Crystal	Space group	Case	Theory	Result
CdGaAsS	R3m	cadmium vacancy	DD-RSH-CAM	E(-/2-) - E_VBM 0.87 eV; E_CBM - E(-/2-) 0.76 eV
HfAu4In	C2/m	(100) surface, ending in 2 Au over HfIn	r²SCAN	E_surf 1.31 J m⁻²
AlNb4Te4Se4	F-43m	(100) surface, ending in Te2Se2 over Nb, from the bulk band edges	HSE	E_vac − E_CBM 4.51 eV
Mg₄Ag₂In₅(001) surface	P2/m	MgIn-terminated, with In beneath and, on the other side, In-terminated, with Ag beneath	r²SCAN	mean specific surface energy 0.65 J m⁻²; directionally averaged mean tensile surface stress f 1.0 N/m